crystal	symmetry	system	theory	remark	result
monoclinic (P21/c) Hf0.5Zr0.5O2 with Ce on 12.5% of the cation sites	-	clamped to the polar phase's (001) plane at 0% biaxial strain, in its own lowest orientation, one quasi-random Hf14Zr14Ce4O64 cell	DFT-r2SCAN	not checked against measurements	energy difference from the polar Pca2_1 film, E − E$_{film}$(Pca2_1) -19.0 meV per formula unit
tetragonal RuO$_{2}$ (ruthenia)	P4$_{2}$/mnm, No. 136	P bound to the Ru vacancy, phosphorus absorbed from gaseous P2 at a site bordered by 6 O, counting the cost of creating the vacancy by moving one Ru to its elemental phase	PBEsol on rescaled r2SCAN geometries	not checked against measurements; run without spin, though r2SCAN would give the crystal moments	E$_{sol}$ (no ZPE) -3.13 eV; solution energy with zero-point vibrational energy (ZPVE) evaluated at the r2SCAN level -3.07 eV
wurtzite aluminium nitride	P6$_{3}$mc, No. 186	aluminum-site chromium, charge -2, spin 5/2, about C3v symmetry, nucleus: Al with 4 N at 1.82 to 1.91 Å, 3.16 Å from the atom with the most spin, mean of 3 alike	r2SCAN on HSE06 geometries	-	²⁷Al nuclear quadrupole coupling constant (NQCC) -5.50 MHz; ∫(ρ↑ − ρ↓) dV over the atom's Voronoi cell 0.012 electrons
gaseous SeMe(SiH3)	-	name: methyl(silyl)selenium	binary-encounter-Bethe (BEB) theory on G0W0 levels//ωB97X-D3(BJ)	not checked against measurements	electron-impact TICS at 70 eV 12.4 Å²; electron-impact TICS at 100 eV 11.5 Å²; electron-impact TICS at 200 eV 8.55 Å²; electron-impact TICS at 500 eV 4.75 Å²; electron-impact TICS at 1000 eV 2.82 Å²
interstitial O near the a-Al$_{2}$O$_{3}$/a-InGa$_{3}$Zn$_{2}$O$_{8}$ interface	-	site in a-InGa$_{3}$Zn$_{2}$O$_{8}$ at 0.2 Å from interface no. 1, bound to 1 O in the +2 state and to 2 Ga plus 2 Zn in the -2 state	TASK	one site in one model; includes a wider rearrangement of the stack; the defect moves or rebonds away from this site; the same calculation in HSE06 missed its lab check	disproportionation energy U_eff for 2 D^q → D^(q+1) + D^(q−1), q = +1 0.70 eV
gas-phase dissociative electron attachment e⁻ + Ni(CO)(PMe3) → Ni(PMe3)⁻ (as loosely held pieces) + CO	-	-	CCSD(T)//ωB97X-D3(BJ)	not checked against measurements; some of this molecule's thresholds have a large triples correction	thermochemical threshold at 0 K 2.56 eV
pristine β-Si$_{3}$N$_{4}$(0001)	-	surface Si atom (bonded to 3 N, and to C of the adsorbate; 0.1 Å below the adsorbate-free surface's top heavy atom) beside the adsorbed product of the step AlMe2(OiPr) → AlMe(OiPr)* + Me*, coverage 0.67 × 10¹⁴ cm⁻²	r2SCAN on r2SCAN+rVV10 geometries	the surface is metastable, as it has a lower form; the product may have lower forms	ground-state Bader charge of Si 2.99 e; Bader charge of Si with the core hole (hole charge included) 2.65 e
cubic AlSb (aluminium antimonide)	F-43m, No. 216	aluminum-site lanthanum, neutral, La relaxed off-center, resembling a vacancy-interstitial pair	DFT-r2SCAN	-	lanthanum–antimony separation (3 closest Sb atoms neighbouring La or its initial position) 3.02 angstrom; La–Sb distance (4th nearest Sb among the neighbors of La and of its original site) 3.43 angstrom
reaction GaF$_{3}$(g) + SiHCl$_{3}$(g) → Ga(SiCl$_{3}$)F$_{2}$(g) + HF(g)	-	-	ωB97M-V//ωB97X-D3(BJ)	not checked against measurements	enthalpy barrier at 298 K with respect to the free reactants on the singlet potential energy surface 131.5 kJ mol⁻¹
the transition state of the gas-phase oxidative addition Rh(C2H4)2(acac) + PH3 → RhH(C2H4)2(acac)(PH2)	-	singlet path; acac: acetylacetonate	ωB97X-D3(BJ)	-	breaking phosphorus–hydrogen bond distance 1.80 angstrom; Mayer bond index of the breaking P···H bond 0.42; length of the forming Rh–P bond 2.41 angstrom; Mayer bond order of the developing rhodium–phosphorus bond 0.71; length of the forming Rh–H bond 1.60 angstrom; Mayer bond order of the developing rhodium–hydrogen bond 0.54
tetragonal strontium titanium trioxide	I4/mcm, No. 140	titanium-site platinum, charge -1, spin 1/2, about C1 symmetry, nucleus: O with 1 Ti at 1.92 Å, 1 Pt at 2.00 Å and 4 Sr at 2.63 to 2.90 Å, 2.0 Å from the atom with the most spin	DFT-HSE06	some of the distortion may be the host's own	N$_{p}$↑ − N$_{p}$↓ in the atom's PAW sphere 0.008 electrons
hexagonal gallium mononitride	-	phosphorus–fluorine complex (P$_{N}$–F$_{N}$), charge +1, spin 1/2, about C1 symmetry, nucleus: P with 4 Ga at 2.22 to 2.25 Å, part of the defect, 2.23 Å from the atom with the most spin	r2SCAN on HSE06 geometries	this charge is never the stable one; the isotropic part lacks core polarization	isotropic component of the phosphorus-31 hyperfine tensor 30.6 MHz; ³¹P anisotropic hyperfine coupling constant b (A∥ = a + 2b) 9.54 MHz
AlAs (F-43m) with 6.25% of the Al atoms replaced by Be (1.4×10²¹ cm⁻³)	-	non-SOC calculation, ordered array of neutral impurities, host at its undoped r2SCAN lattice constants	LAK on r2SCAN geometries	the same calculation in HSE06 missed its lab check	calculated shift in band-gap energy when the undoped host is given as many holes, balanced by a uniform negative background charge 0.042 eV; optical effective mass for the same hole doping modelled by a uniform neutralising background instead of dopants 0.598 m_0; unscreened plasma frequency ħω_p (undoped host, same hole density, compensating jellium) 1.77 eV
InGaZnO$_{4}$ (amorphous, surface OH: 6.9 nm⁻²)	-	band of the symmetric Si-Cl stretch of Cl bonded to Si (mixed with the Si-Si stretch of Si bonded to three Cl and Si; the highest in wavenumber of 3 such; one mode per cell) at the reacting site before the step O-Si(SiCl3)Cl2* + H2O → O-Si(SiCl3)Cl(OH)* + HCl (earlier: Si2Cl6 binds at O-H and loses Cl as HCl; SiCl3 = trichlorosilyl), simulation cell of 1.2 nm²	DFT-PBEsol	not checked against measurements; one small patch, and a learned potential made the glass	surface-normal component of the infrared intensity per cell 1.5 km/mol
amorphous Al2O3 on amorphous SiO2	-	O atom (bonded to 2 Al at 1.68 to 1.74 Å with an angle of 125°; 2.1 Å from the defect's centre; 1.7 Å into the amorphous Al2O3 from the interface) at an O vacancy (charge +2; 0.5 Å into the amorphous Al2O3 from the interface) in a stack	HSE06 ΔSCF	atoms' shifts narrowly missed their lab check; one small model of the interface; includes a wider rearrangement of the stack	O 1s core-level shift with respect to the mean binding energy in the interior of a-Al$_{2}$O$_{3}$ without the defect -1.00 eV
ZrB2	P6/mmm	AlB2-type structure, in tension along [0001], other stresses relaxed	RPBE	-	true tensile stress σ at ε = 30% 51.3 GPa; true tensile stress σ at ε = 32.5% 51.2 GPa; true tensile stress σ at ε = 35% 50.7 GPa; true tensile stress σ at ε = 37.5% 49.8 GPa
Nb on Mo's site beside C on S's site in free-standing monolayer 2H-MoS2	-	-	r2SCAN+rVV10	such values missed their lab check	(2-/1-) defect level above the top of the valence band 2.27 eV; (2-/1-) defect level below the bottom of the conduction band -0.51 eV; absolute (-1/-2) transition level (vacuum level = 0) -3.89 eV
non-crystalline In–Ga–Zn oxide with [In]:[Ga]:[Zn] = 3:2:1	-	O atom (bonded to 1 In and 3 Ga; to 3 Ga without the defect; 3.57 Å from the defect) at an O vacancy (charge 0; the missing O was bonded to 1 In, 1 Ga and 1 Zn; nearest metals Zn at 2.1 Å, In at 2.3 Å, Ga at 2.5 Å, Ga at 2.6 Å and Zn at 3.2 Å)	LAK on r2SCAN geometries	such values missed their lab check; a learned potential made the glass	electric quadrupole coupling constant C_Q of the O-17 nucleus 3.99 MHz
gaseous WH5	-	name: tungsten pentahydride	binary-encounter-Bethe (BEB) theory on G0W0 levels//ωB97X-D3(BJ)	not checked against measurements	Maxwell-averaged electron ionisation rate coefficient ⟨σv⟩ at T$_{e}$ = 2 eV 3.1e-16 m³/s; Maxwell-averaged electron ionisation rate coefficient ⟨σv⟩ at T$_{e}$ = 3 eV 2.4e-15 m³/s; Maxwell-averaged electron ionisation rate coefficient ⟨σv⟩ at T$_{e}$ = 5 eV 1.5e-14 m³/s; Maxwell-averaged electron ionisation rate coefficient ⟨σv⟩ at T$_{e}$ = 10 eV 7e-14 m³/s
amorphous In-Ga oxide (In:Ga = 2:1)	-	H atom (of a hydroxyl; nearest O at 0.968 and 2.08 Å; its O has In at 2.15 Å (which has 5 O), In at 2.38 Å (4 O)) at interstitial H (charge -1; as a hydroxyl; nearest metals In at 2.8 Å, In at 2.8 Å, In at 3.0 Å, In at 3.0 Å and In at 3.2 Å)	DFT-r2SCAN	such values missed their lab check, which had only other elements; a learned potential made the glass; metals trap two of the electrons, and in HSE06 such forms are almost never as stable as charge +1; includes a lasting rearrangement of the glass	²H NMR quadrupolar coupling parameter C_Q 0.293 MHz; electric field gradient asymmetry parameter 0.07
4H-carborundum	P6$_{3}$mc, No. 186	silicon–magnesium complex (Si$_{C}$–Mg$_{Si}$), 4H polytype, charge +1, spin 1/2, on the hexagonal site of Si and the quasi-cubic site of C, about Cs symmetry, nucleus: Si with 3 Si at 2.30 to 2.47 Å, 2 C at 2.31 to 2.33 Å and 1 Mg at 2.46 Å, part of the defect and with the most spin	r2SCAN on HSE06 geometries	this charge is never the stable one	∫(ρ↑ − ρ↓) dV over the atom's Voronoi cell 0.178 electrons
substitutional Ta at the Σ5(210)[001] symmetric tilt grain boundary in fcc Cu	-	one Ta atom per 0.14 nm² of GB area, tension normal to the GB at 0 K, lateral lattice parameters fixed, 30-site bicrystal, minimum width 3.6 Å, GB spacing 12 Å	DFT-PBEsol	not checked against measurements; too small to tell from the scatter between runs	relative change in theoretical tensile strength from the clean GB 7.4 %
Si substituting for Ti at the coincidence interface of C54 TiSi2(001) with N-terminated wurtzite AlN(000-1)	-	one antisite atom per 0.79 nm², matched at 4:9 surface cells, rotated by 0.1°, AlN strained by 2.5% and 1.9%, with a the shortest axis and c the longest	RPBE	not checked against measurements; an idealized interface, with no sites tried inside the AlN	minimum segregation energy over all sites, relative to a substitutional site in bulk TiSi$_{2}$ (negative if bound) -2.73 eV
solid Ru(C9H15N2Si)2(cod) (C9H15N2Si has SMILES Cc1cc[n-]c(=N[Si](C)(C)C)c1)	-	4 formula units per primitive cell of the C2/c molecular crystal	rev-vdW-DF2	-	crystal density 1.394 g/cc; unique-axis lattice constant 15.945 angstrom
HfZrO4	Pc	C on O's site next to Si on Hf's site, polar orthorhombic phase, Hf and Zr in alternate (001) planes, charge +2, at a 4-fold site of O, C1 symmetry, atom: the defect's C, with 2 O, 1 Si and 2 Zr as neighbours	DFT-r2SCAN	-	largest principal self-force constant with all other atoms frozen 34.1 eV/Å²; on-site IFC (intermediate axis, other atoms fixed) 20.8 eV/Å²; lowest eigenvalue of the single-atom Hessian (all other atoms frozen) 16.3 eV/Å²
Al$_{3}$O$_{3}$N in the amorphous state	-	reaction Al-O + NH3 → Al-NH2 + H-O of one molecule with one Al-O bond, one typical site, r(Al–O) = 1.77 Å, CN of attacked Al = 3 O + 1 N, CN of leaving O = 3 Al, θ(Al–O–Al) = 112°, 114° from the reacting bond	r2SCAN+rVV10	barely checked against measurements; a learned potential made the glass; other bonds change too; probably about 0.2 eV too low, to judge by coupled cluster on molecules; the search is unsure in glasses with a metal; includes the molecule's move from another atom, where it may react more easily; the attacked bond doesn't fully break; a higher saddle may lie on the way	ΔE‡ relative to the molecule's lowest minimum beside the bond 2.47 eV
Bi at the Σ3 (110) twist grain boundary in bcc Mo	-	one solute atom per 0.84 nm²	RPBE	only its sign in r2SCAN was checked against measurements	ΔW$_{sep}$ per solute atom (Rice-Wang), as-cleaved solute site, negative for embrittlement -3.45 eV
intermediate of the gas-phase silylation Ir(cod)Cp + SiH4 → Ir(SiH3)(cod) + CpH	-	singlet, whose only reacting bonds are the old Ir-C and the new Ir-Si; cod: 1,5-cyclooctadiene	PW6B95-D3(BJ)//ωB97X-D3(BJ)	not checked against measurements	ΔH(298 K) relative to separated reactants 48.8 kJ mol⁻¹
hexagonal La2O3	P-3m1	C on La's site, net spin 3 μB at charge +4 and 2 μB at charge +3, in a metastable form at charge +3	DFT-r2SCAN	it has rearranged away from the named sites; the same atoms are lower as another defect; the spin is unsure; one charge would lose its carrier to a band	offset ΔQ of the potential energy curve minima for charge states +4 and +3 2.53 amu^½ Å; ΔR$_{max}$ between charge states +4 and +3 0.10 angstrom
a 5-atom Sb cluster on bare wurtzite ZnO(10-10)	-	lowest flat-lying form	r2SCAN+rVV10	the flat form isn't level	r$_{min}$(Sb-Sb) within the cluster 2.76 angstrom; shortest adsorbate–O(surface) distance 2.09 angstrom; net Bader charge of the cluster 0.67 e; sum of the Hirshfeld spin moments of the cluster atoms 0.6 μB; cluster adhesion energy referenced to the unrelaxed gas-phase cluster in its supported shape (positive means bound) 4.27 eV
otherwise clean GaAs(110) surface	-	reaction In(CH3)2* → InCH3* + CH3(g) (desorption of a radical) at a surface As atom, surface supercell of 1.35 nm²	r2SCAN+rVV10	not checked against measurements	desorption energy 2.10 eV
bare MgO(100)	-	N atom (bonded to C and W) of intact adsorbed W(NtBu)2(NMe2)2, coverage 0.57 per nm²	HSE06 ΔSCF on r2SCAN+rVV10 geometries	its lab check passed, but had no case like this; less sure, as electrons probably drifted into a level that the hole pulls down	N 1s binding energy (referenced to the vacuum level of the adsorbate-free surface, calibrated to one measured line) 401.66 eV